Computed values

[r²SCAN] orthorhombic BaSrCuO3 in Pmmn, orthorhombic: density of states within about 0.4 eV of the Fermi level = 0.129 states/eV per atom, spin polarisation near the Fermi level = 15.83 %
[GGA-PBEsol] tetragonal LaRu2Si2 in I4/mmm, tetragonal, neutral silicon-on-ruthenium antisite defect, calculated in a cell of 25 atoms: density of states within about 0.4 eV of the Fermi level = 0.555 states/eV per atom
[r2SCAN+rVV10] rhombohedral Hf5Al2C3 in R-3m, rhombohedral, substitutional tantalum impurity at the hafnium site (site 1 of 3), 20% Ta-doped: density of states within about 0.4 eV of the Fermi level = 0.291 states/eV per atom
[GGA-PBE] monoclinic V2TaTiC4 in P2/c, monoclinic, substitutional chromium impurity at the vanadium site (site 2 of 2), 25% Cr-doped: density of states within about 0.4 eV of the Fermi level = 0.438 states/eV per atom, spin polarisation near the Fermi level = 3.45 %, net spin moment of the cell = 1.287 μB, largest spin moment on one atom = 1.227 μB
[WC] beta-AgMgSb in P4/nmm, neutral Mg-on-Ag antisite, 24-atom cell: density of states within about 0.4 eV of the Fermi level = 0.280 states/eV per atom
[GGA-PBE] orthorhombic ZrTi2VC4 in Pmmm, orthorhombic, substitutional manganese impurity at the vanadium site, 1/4 substitution: density of states within about 0.4 eV of the Fermi level = 0.304 states/eV per atom, spin polarisation near the Fermi level = -4.05 %, net spin moment of the cell = 2.251 μB, largest spin moment on one atom = 2.303 μB
[GGA-PBEsol] trigonal Nb2C (diniobium carbide) in P-3m1, trigonal, -1% biaxial strain in the (0001) plane: density of states within about 0.4 eV of the Fermi level = 0.490 states/eV per atom
[GGA-PBEsol] hexagonal YRu3B2 in P6/mmm, hexagonal, substitutional phosphorus impurity at the boron site, 8.33% P-doped: density of states within about 0.4 eV of the Fermi level = 0.607 states/eV per atom
[GGA-PBEsol] WC-type niobium nitride in P-6m2, hexagonal, substitutional oxygen impurity at the nitrogen site, 1/18 substitution: density of states within about 0.4 eV of the Fermi level = 0.099 states/eV per atom
[WC] CaZrPt6 in P4/mmm (remark: doubtful): density of states within about 0.4 eV of the Fermi level = 0.635 states/eV per atom
[rev-vdW-DF2] hexagonal WTaTe4 in P-6m2, hexagonal: density of states within about 0.4 eV of the Fermi level = 0.445 states/eV per atom, shear modulus (Hill average) = 27.64 GPa, Young's modulus (Hill average) = 67.06 GPa, elastic constant C11 = 116.2 GPa, elastic constant C12 = 33.23 GPa, elastic constant C13 = 12.85 GPa
[LDA] tetragonal MnZnS2 in P4/mmm, tetragonal, substitutional copper impurity at the manganese site, 1/8 substitution: density of states within about 0.4 eV of the Fermi level = 0.383 states/eV per atom, spin polarisation near the Fermi level = -26.78 %, net spin moment of the cell = 27.94 μB, largest spin moment on one atom = 3.508 μB
[GGA-PBEsol] tetragonal YNi2Si2 in I4/mmm, tetragonal: density of states within about 0.4 eV of the Fermi level = 0.612 states/eV per atom
[GGA-PBEsol] rhombohedral Zr4CN3 in R-3m, rhombohedral: density of states within about 0.4 eV of the Fermi level = 0.275 states/eV per atom
[GGA-PBEsol] rhombohedral TiCrC2 in R-3m, rhombohedral: density of states within about 0.4 eV of the Fermi level = 0.582 states/eV per atom
[WC] trigonal Ga3AlAsSb3 in P3m1, trigonal: density of states within about 0.4 eV of the Fermi level = 0.058 states/eV per atom
[vdW-DF-cx] hexagonal ScIrAs in P-62m, hexagonal, substitutional sulfur impurity at the arsenic site (next to 6 Ir and 3 Sc), 16.7% S-doped: density of states within about 0.4 eV of the Fermi level = 0.426 states/eV per atom
[LDA] rock-salt zirconium carbide: density of states within about 0.4 eV of the Fermi level = 0.166 states/eV per atom
[LDA] AuGaTe2 in P3m1: density of states within about 0.4 eV of the Fermi level = 0.335 states/eV per atom
[GGA-PBE] trigonal ordered Sn0.375Si0.125Ge0.5 in P3m1, trigonal: density of states within about 0.4 eV of the Fermi level = 0.090 states/eV per atom
[LDA] trigonal HfZrSe2Te2 in P3m1, trigonal: density of states within about 0.4 eV of the Fermi level = 0.253 states/eV per atom
[GGA-PBEsol] trigonal NbSiC2 in P3m1, trigonal, substitutional arsenic impurity at the carbon site (site 2 of 6), 1/18 substitution: density of states within about 0.4 eV of the Fermi level = 0.384 states/eV per atom
[PBEsol+D3] monoclinic BiSbTe3 in C2/m, monoclinic: density of states within about 0.4 eV of the Fermi level = 0.225 states/eV per atom
[RPBE] cubic Ga4P3N in P-43m, cubic, substitutional silicon impurity at the nitrogen site, 1/4 substitution (remark: doubtful): density of states within about 0.4 eV of the Fermi level = 0.136 states/eV per atom
[GGA-PBE] Mo4SSeTe6, neutral missing molybdenum atom (next to 2 Mo, 1 S and 5 Te) in a sheet, calculated in a cell of 24 atoms: density of states within about 0.4 eV of the Fermi level = 0.410 states/eV per atom
[r²SCAN] cubic Laves phase SrPd2 in Fd-3m, neutral Sr vacancy, 24-atom cell: density of states within about 0.4 eV of the Fermi level = 0.375 states/eV per atom
[SCAN] La8SnPb5 in I-4: density of states within about 0.4 eV of the Fermi level = 0.529 states/eV per atom
[PBE+D3(BJ)] monoclinic Pt3TeS3Se2 in Cm, monoclinic, neutral sulfur-on-selenium antisite defect (site 1 of 2), calculated in a cell of 27 atoms (remark: doubtful): density of states within about 0.4 eV of the Fermi level = 0.228 states/eV per atom
[GGA-PBEsol] trigonal Ta2N (ditantalum nitride) in P-3m1, trigonal, substitutional oxygen impurity at the nitrogen site, 1/9 substitution: density of states within about 0.4 eV of the Fermi level = 0.419 states/eV per atom
[GGA-PBEsol] tetragonal TiNiSi in P4/nmm, tetragonal: density of states within about 0.4 eV of the Fermi level = 0.642 states/eV per atom
[r²SCAN] rhombohedral Ru2Pt in R32, rhombohedral, neutral missing platinum atom, calculated in a cell of 24 atoms: density of states within about 0.4 eV of the Fermi level = 1.062 states/eV per atom
[PW91] L12 Ni3Fe in Pm-3m, cubic, substitutional zinc impurity at the iron site, 12.5% Zn-doped: density of states within about 0.4 eV of the Fermi level = 0.913 states/eV per atom, spin polarisation near the Fermi level = -53.33 %, net spin moment of the cell = 33.73 μB, largest spin moment on one atom = 2.861 μB